Calculated properties

## GeSb2Te4 (R3m), Al substituting for Ge, 1 in 4
rev-vdW-DF2 results
theoretical gap between filled and empty levels: 0.000 eV

## monoclinic ordered SnS0.5Se1.5 (Pm), neutral Sn on the Se site (site 2 of 3), 24-atom cell
PBE+D3 results
theoretical gap between filled and empty levels: 0.000 eV

## orthorhombic ordered Sn0.75Ge0.25O2 (Immm), neutral Ge on the Sn site (site 2 of 2), 24-atom cell
GGA-PBEsol results
theoretical gap between filled and empty levels: 0.148 eV

## hexagonal ordered W0.5Mo0.5SSe (P-6m2), neutral F interstitial, 24-atom cell
GGA-PBE results
theoretical gap between filled and empty levels: 0.000 eV

## rhombohedral ordered Ge1.5Si1.5N4 (R3), neutral native N interstitial, 28-atom cell
HSE06@PBE results
theoretical gap between filled and empty levels: 2.018 eV
net spin moment of the cell: 1 μB
largest spin moment on one atom: 0.164 μB

## GeCSi10 (P1)
GFN1-xTB (tight binding) results
theoretical gap between filled and empty levels: 0.184 eV

## orthorhombic NaCdSb (Pnma)
GGA-PBEsol results
theoretical gap between filled and empty levels: 0.000 eV

## monoclinic ordered GaAs0.6Sb0.4 (Cm), neutral Ga on the Sb site (site 2 of 2), 30-atom cell
r²SCAN results
theoretical gap between filled and empty levels: 0.000 eV

## rhombohedral scandium aluminate (R3c), Pb dopant on an Al site, 12.5% Pb
PBE0 results
theoretical gap between filled and empty levels: 1.958 eV
net spin moment of the cell: 1 μB
largest spin moment on one atom: 0.152 μB

## BaCuF4 (Cmc21)
HSEsol results
theoretical gap between filled and empty levels: 2.989 eV
largest spin moment on one atom: 0.837 μB

## Si6Ge3CSn2 (P1), Sb substituting for Ge (next to 1 Ge, 1 Si and 2 Sn), 1 in 12
GGA-PBEsol results
theoretical gap between filled and empty levels: 0.000 eV

## Zr4Ru2N (Fd-3m), neutral Ru interstitial, 28-atom cell
PW91 results
theoretical gap between filled and empty levels: 0.000 eV

## monoclinic ordered AlAs0.5Sb0.5 (Cm), Ge dopant on an Al site (site 5 of 6), 16.7% Ge
r²SCAN results
theoretical gap between filled and empty levels: 0.000 eV

## hexagonal ordered W0.75Mo0.25S2 (P-6m2), neutral W vacancy (site 1 of 2), 48-atom cell
LDA results
theoretical gap between filled and empty levels: 0.000 eV

## trigonal Ga2NAs (P3m1)
PW91 results
theoretical gap between filled and empty levels: 0.000 eV

## cubic tin telluride, neutral Te vacancy, 32-atom cell
GGA-PBEsol results
theoretical gap between filled and empty levels: 0.016 eV

## tetragonal ordered Sn0.125Si0.875 (P-4m2), neutral Si vacancy (site 3 of 4), 32-atom cell
optB86b-vdW results
theoretical gap between filled and empty levels: 0.000 eV

## Al2PAs (R3m), neutral Al-on-As antisite, under +1.2% of biaxial strain in the (0001) plane ({111} on the underlying cubic axes), 28-atom cell
r2SCANh results
theoretical gap between filled and empty levels: 0.793 eV
net spin moment of the cell: 2 μB
largest spin moment on one atom: 0.167 μB

## HfWO5 (Pmm2), N substituting for O (site 6 of 6), 10% N
r²SCAN results
theoretical gap between filled and empty levels: 0.000 eV

## rhombohedral MgCuO3 (R-3), neutral Mg vacancy, 40-atom cell
LDA+U results
theoretical gap between filled and empty levels: 0.000 eV

## B1 lead sulfide, neutral H interstitial, 32-atom cell
LDA results
theoretical gap between filled and empty levels: 0.000 eV

## trigonal ordered Ge0.375Si0.625 (P3m1), Sb dopant on a Si site (site 1 of 5), under -3% of biaxial strain in the (0001) plane, 1 in 20
GFN1-xTB (tight binding) results
theoretical gap between filled and empty levels: 0.000 eV

## β-bismuth monoiodide (C2/m), Si dopant on a Bi site (3-fold site), 1 in 12
PBEsol+D3(BJ) results
theoretical gap between filled and empty levels: 0.000 eV

## trigonal ordered CdS0.5Se0.5 (P3m1), As dopant on a Se site, 1 in 9
HSE results
remark: doubtful: the step to a band edge, which was taken from another method's bands, may not hold here
theoretical gap between filled and empty levels: 0.364 eV